Relaxed structures from a DFT study of COOH adsorbed on Ir(211) precovered with 1.8 CH2CHCH2 per nm²

They can include metastable forms and reference structures, such as a clean host or a free molecule. Learned potentials proposed many of the starting structures, and made any amorphous part.

A slab (C7H11Ir72O2), relaxed in rev-vdW-DF2 with the first 36 atoms held:
92
Lattice="10.5678 0 0 -2.1136 10.3543 0 0 0 25" pbc="T T F"
Ir 9.511 0.863 6
Ir 7.397 2.589 6
Ir 5.284 4.314 6
Ir 3.17 6.04 6
Ir 1.057 7.766 6
Ir -1.057 9.492 6
Ir 3.523 0 6.788
Ir 1.409 1.726 6.788
Ir -0.705 3.451 6.788
Ir 7.75 5.177 6.788
Ir 5.636 6.903 6.788
Ir 3.523 8.629 6.788
Ir 5.988 0.863 7.575
Ir 3.875 2.589 7.575
Ir 1.761 4.314 7.575
Ir -0.352 6.04 7.575
Ir 8.102 7.766 7.575
Ir 5.988 9.492 7.575
Ir 0 0 8.363
Ir 8.454 1.726 8.363
Ir 6.341 3.451 8.363
Ir 4.227 5.177 8.363
Ir 2.114 6.903 8.363
Ir 0 8.629 8.363
Ir 2.466 0.863 9.151
Ir 0.352 2.589 9.151
Ir 8.806 4.314 9.151
Ir 6.693 6.04 9.151
Ir 4.579 7.766 9.151
Ir 2.466 9.492 9.151
Ir 7.045 0 9.938
Ir 4.932 1.726 9.938
Ir 2.818 3.451 9.938
Ir 0.705 5.177 9.938
Ir -1.409 6.903 9.938
Ir 7.045 8.629 9.938
Ir 9.493 0.843 10.71
Ir 7.376 2.569 10.716
Ir 5.266 4.295 10.728
Ir 3.157 6.021 10.714
Ir 1.039 7.744 10.711
Ir -1.073 9.47 10.715
Ir 1.399 1.708 11.464
Ir 9.847 3.432 11.459
Ir 7.737 5.165 11.456
Ir 5.622 6.887 11.458
Ir 3.508 8.614 11.457
Ir 1.39 10.343 11.463
Ir 5.986 0.885 12.276
Ir 3.89 2.591 12.312
Ir 1.771 4.325 12.27
Ir -0.345 6.053 12.316
Ir 8.117 7.773 12.279
Ir 6.016 9.503 12.297
Ir 0.002 0.011 13.12
Ir 8.455 1.739 13.12
Ir 6.356 3.464 13.136
Ir 4.229 5.185 13.137
Ir 2.128 6.919 13.118
Ir 0.01 8.64 13.119
Ir 2.436 0.838 13.776
Ir 0.329 2.566 13.774
Ir 8.793 4.303 13.772
Ir 6.671 6.021 13.768
Ir 4.568 7.764 13.78
Ir 2.448 9.476 13.768
Ir 0.656 5.134 14.521
Ir 4.856 10.296 14.532
Ir 4.878 1.668 14.585
Ir 2.745 3.422 14.562
Ir 9.132 6.835 14.567
Ir 6.978 8.566 14.552
C 2.383 4.212 16.342
C 7.141 0.788 16.446
H -0.209 8.417 16.381
H 8.131 1.251 16.549
C 6.019 1.743 16.5
O 1.353 4.958 16.518
C -0.848 7.532 16.478
C 7.648 9.035 16.486
H 8.31 9.911 16.453
H 6.257 2.807 16.61
C 8.306 7.745 16.619
C 4.677 1.312 16.708
H 4.498 0.249 16.905
H -0.401 6.711 17.046
H 7.712 6.933 17.046
H 6.777 9.178 17.134
H 4.905 10.286 17.13
H 3.962 1.999 17.154
O 3.199 4.101 17.408
H 2.818 4.653 18.128

A slab (C7H11Ir72O2), relaxed in rev-vdW-DF2 with the first 36 atoms held:
92
Lattice="10.5678 0 0 -2.1136 10.3543 0 0 0 25" pbc="T T F"
Ir 9.511 0.863 6
Ir 7.397 2.589 6
Ir 5.284 4.314 6
Ir 3.17 6.04 6
Ir 1.057 7.766 6
Ir -1.057 9.492 6
Ir 3.523 0 6.788
Ir 1.409 1.726 6.788
Ir -0.705 3.451 6.788
Ir 7.75 5.177 6.788
Ir 5.636 6.903 6.788
Ir 3.523 8.629 6.788
Ir 5.988 0.863 7.575
Ir 3.875 2.589 7.575
Ir 1.761 4.314 7.575
Ir -0.352 6.04 7.575
Ir 8.102 7.766 7.575
Ir 5.988 9.492 7.575
Ir 0 0 8.363
Ir 8.454 1.726 8.363
Ir 6.341 3.451 8.363
Ir 4.227 5.177 8.363
Ir 2.114 6.903 8.363
Ir 0 8.629 8.363
Ir 2.466 0.863 9.151
Ir 0.352 2.589 9.151
Ir 8.806 4.314 9.151
Ir 6.693 6.04 9.151
Ir 4.579 7.766 9.151
Ir 2.466 9.492 9.151
Ir 7.045 0 9.938
Ir 4.932 1.726 9.938
Ir 2.818 3.451 9.938
Ir 0.705 5.177 9.938
Ir -1.409 6.903 9.938
Ir 7.045 8.629 9.938
Ir 9.497 0.844 10.707
Ir 7.377 2.569 10.716
Ir 5.267 4.294 10.727
Ir 3.157 6.02 10.718
Ir 1.039 7.743 10.717
Ir -1.071 9.468 10.714
Ir 1.4 1.706 11.463
Ir 9.847 3.433 11.461
Ir 7.741 5.162 11.458
Ir 5.624 6.888 11.457
Ir 3.508 8.61 11.459
Ir 1.394 10.344 11.462
Ir 5.987 0.881 12.277
Ir 3.892 2.591 12.312
Ir 1.77 4.329 12.276
Ir -0.35 6.051 12.324
Ir 8.117 7.771 12.273
Ir 6.009 9.514 12.278
Ir 0.001 0.007 13.119
Ir 8.457 1.73 13.116
Ir 6.358 3.464 13.139
Ir 4.239 5.187 13.139
Ir 2.126 6.92 13.123
Ir 0.009 8.642 13.125
Ir 2.437 0.835 13.775
Ir 0.333 2.56 13.773
Ir 8.795 4.286 13.771
Ir 6.683 6.021 13.773
Ir 4.585 7.768 13.779
Ir 2.445 9.477 13.771
Ir 0.656 5.119 14.523
Ir 6.99 8.545 14.54
Ir 4.861 10.284 14.53
Ir 4.882 1.671 14.589
Ir 2.753 3.42 14.563
Ir 9.132 6.859 14.582
C 2.389 4.207 16.344
C -1.588 8.138 16.444
H -0.677 8.744 16.385
C 7.183 0.737 16.451
C 6.08 1.712 16.494
O 1.35 4.941 16.521
C 7.706 8.868 16.483
H 8.18 1.187 16.553
H 6.347 2.772 16.573
H 7.815 9.947 16.648
C 4.726 1.331 16.718
C 9.112 6.746 16.732
H 4.511 0.278 16.928
H 8.233 6.197 17.086
H -0.499 6.376 17.105
H 4.939 10.234 17.131
H 4.044 2.048 17.17
H 6.949 8.424 17.15
O 3.211 4.113 17.406
H 2.827 4.663 18.126

A slab (C7H11Ir72O2), relaxed in rev-vdW-DF2 with the first 36 atoms held:
92
Lattice="10.5678 0 0 -2.1136 10.3543 0 0 0 25" pbc="T T F"
Ir 9.511 0.863 6
Ir 7.397 2.589 6
Ir 5.284 4.314 6
Ir 3.17 6.04 6
Ir 1.057 7.766 6
Ir -1.057 9.492 6
Ir 3.523 0 6.788
Ir 1.409 1.726 6.788
Ir -0.705 3.451 6.788
Ir 7.75 5.177 6.788
Ir 5.636 6.903 6.788
Ir 3.523 8.629 6.788
Ir 5.988 0.863 7.575
Ir 3.875 2.589 7.575
Ir 1.761 4.314 7.575
Ir -0.352 6.04 7.575
Ir 8.102 7.766 7.575
Ir 5.988 9.492 7.575
Ir 0 0 8.363
Ir 8.454 1.726 8.363
Ir 6.341 3.451 8.363
Ir 4.227 5.177 8.363
Ir 2.114 6.903 8.363
Ir 0 8.629 8.363
Ir 2.466 0.863 9.151
Ir 0.352 2.589 9.151
Ir 8.806 4.314 9.151
Ir 6.693 6.04 9.151
Ir 4.579 7.766 9.151
Ir 2.466 9.492 9.151
Ir 7.045 0 9.938
Ir 4.932 1.726 9.938
Ir 2.818 3.451 9.938
Ir 0.705 5.177 9.938
Ir -1.409 6.903 9.938
Ir 7.045 8.629 9.938
Ir 9.497 0.846 10.711
Ir 7.383 2.566 10.718
Ir 5.267 4.291 10.714
Ir 3.152 6.019 10.714
Ir 1.038 7.745 10.715
Ir -1.076 9.47 10.713
Ir 1.397 1.708 11.46
Ir 9.851 3.436 11.456
Ir 7.737 5.16 11.456
Ir 5.618 6.883 11.461
Ir 3.508 8.615 11.46
Ir 1.396 10.335 11.461
Ir 5.992 0.879 12.297
Ir 3.899 2.59 12.281
Ir 1.775 4.338 12.317
Ir -0.35 6.062 12.279
Ir 8.11 7.775 12.313
Ir 5.998 9.502 12.269
Ir 0.005 0.015 13.121
Ir 8.464 1.725 13.134
Ir 6.355 3.464 13.116
Ir 4.239 5.178 13.126
Ir 2.121 6.917 13.123
Ir 0.009 8.644 13.121
Ir 2.453 0.844 13.771
Ir 0.338 2.573 13.779
Ir 8.792 4.29 13.766
Ir 6.691 6.02 13.77
Ir 4.559 7.735 13.765
Ir 2.444 9.488 13.778
Ir 2.747 3.363 14.547
Ir 0.639 5.105 14.55
Ir 7.007 8.575 14.519
Ir 4.94 1.686 14.578
Ir 9.099 6.874 14.574
Ir 4.89 10.26 14.568
H 6.086 3.538 16.212
C 5.624 2.563 16.406
H 1.633 6.717 16.445
H -0.206 8.46 16.365
C 5.492 9.776 16.39
C 3.349 3.696 16.527
C 0.895 5.903 16.478
C -0.955 7.668 16.479
O 6.504 9.003 16.545
C 4.215 2.527 16.631
H 3.859 4.668 16.59
C -0.494 6.32 16.625
H 6.251 1.852 16.941
H 8.714 7.963 17.026
H 3.787 1.635 17.099
H 1.193 5.089 17.146
H 9.39 5.591 17.068
H 2.46 3.643 17.167
O 4.904 10.184 17.532
H 5.403 9.783 18.279

A slab (C7H11Ir72O2), relaxed in rev-vdW-DF2 with the first 36 atoms held:
92
Lattice="10.5678 0 0 -2.1136 10.3543 0 0 0 25" pbc="T T F"
Ir 9.511 0.863 6
Ir 7.397 2.589 6
Ir 5.284 4.314 6
Ir 3.17 6.04 6
Ir 1.057 7.766 6
Ir -1.057 9.492 6
Ir 3.523 0 6.788
Ir 1.409 1.726 6.788
Ir -0.705 3.451 6.788
Ir 7.75 5.177 6.788
Ir 5.636 6.903 6.788
Ir 3.523 8.629 6.788
Ir 5.988 0.863 7.575
Ir 3.875 2.589 7.575
Ir 1.761 4.314 7.575
Ir -0.352 6.04 7.575
Ir 8.102 7.766 7.575
Ir 5.988 9.492 7.575
Ir 0 0 8.363
Ir 8.454 1.726 8.363
Ir 6.341 3.451 8.363
Ir 4.227 5.177 8.363
Ir 2.114 6.903 8.363
Ir 0 8.629 8.363
Ir 2.466 0.863 9.151
Ir 0.352 2.589 9.151
Ir 8.806 4.314 9.151
Ir 6.693 6.04 9.151
Ir 4.579 7.766 9.151
Ir 2.466 9.492 9.151
Ir 7.045 0 9.938
Ir 4.932 1.726 9.938
Ir 2.818 3.451 9.938
Ir 0.705 5.177 9.938
Ir -1.409 6.903 9.938
Ir 7.045 8.629 9.938
Ir 9.493 0.843 10.711
Ir 7.377 2.569 10.716
Ir 5.268 4.295 10.726
Ir 3.157 6.021 10.712
Ir 1.038 7.743 10.71
Ir -1.073 9.469 10.715
Ir 1.399 1.707 11.463
Ir 9.846 3.431 11.459
Ir 7.738 5.164 11.457
Ir 5.622 6.886 11.458
Ir 3.508 8.613 11.458
Ir 1.391 10.342 11.463
Ir 5.988 0.885 12.277
Ir 3.896 2.587 12.303
Ir 1.769 4.328 12.264
Ir -0.345 6.053 12.318
Ir 8.117 7.772 12.28
Ir 6.017 9.502 12.298
Ir 0.002 0.011 13.121
Ir 8.456 1.738 13.121
Ir 6.359 3.464 13.138
Ir 4.23 5.185 13.133
Ir 2.127 6.92 13.113
Ir 0.01 8.639 13.117
Ir 2.436 0.842 13.775
Ir 0.332 2.564 13.775
Ir 8.798 4.303 13.774
Ir 6.671 6.022 13.769
Ir 4.569 7.763 13.78
Ir 2.446 9.476 13.768
Ir 2.753 3.432 14.545
Ir 0.654 5.125 14.528
Ir 4.852 10.29 14.533
Ir 4.878 1.675 14.592
Ir 9.133 6.834 14.568
Ir 6.98 8.566 14.553
C 2.514 4.401 16.261
H -0.206 8.437 16.363
C 7.116 0.746 16.462
C 6.01 1.72 16.512
O 1.439 5.047 16.501
C -0.835 7.545 16.473
C 7.649 9.03 16.489
H 8.304 9.911 16.457
H 8.111 1.193 16.59
H 6.286 2.774 16.639
C 8.319 7.746 16.622
C 4.657 1.312 16.71
H 4.46 0.252 16.904
H 4.269 4.109 16.854
H -0.373 6.734 17.043
H 7.735 6.932 17.058
H 6.778 9.164 17.138
H 4.855 10.238 17.134
H 3.937 1.985 17.176
O 3.464 4.543 17.203
